Computed values

- Pt<sub>7</sub>Sb<sub>2</sub>Sn (I4/mmm): r2SCAN R at λ = 450 nm 54 %, R at λ = 550 nm 59 %, R at λ = 633 nm 62 %, R at λ = 650 nm 63 %